First-principles data

r2SCAN+rVV10 gives IrMn2S6 in P-1 an energy of formation of -0.6 eV per atom.
r2SCAN+rVV10 predicts that Ca2Cl7Rb3 in I4/mmm has a hole mass (in the ab plane) of 5.0 m_e and a hole mass (along c) of 3.9 m_e.